Formula & System & Functional & Remark & Thermodynamic charge-state transition energy (+1/0) from the valence band top of Al$_{0.25}$Ga$_{0.75}$N [eV] \\
\hline
interstitial H near the interface of Al2O3 on Al0.25Ga0.75N(0001) & 3.8 Å into the amorphous Al2O3 from interface 1, the Ga face, (0001), of Al0.25Ga0.75N against Al2O3, bonded to 1 O at charge +1, bonded to 2 Al at charge -1 & DFT (r2SCAN) & one site in one model; one charge is only metastable; its depth differs with its charge; the same calculation in HSE06 missed its lab check & 3.85 \\
a Si dangling bond (backed by three N) near the interface of Si3N4 on the polar faces of Al0.25Ga0.75N & 5.1 Å into the amorphous Si3N4 from interface 2, the N face, (000-1), of Al0.25Ga0.75N against Si3N4 & HISS & one site in one model; the same calculation in HSE06 missed its lab check & 2.20 \\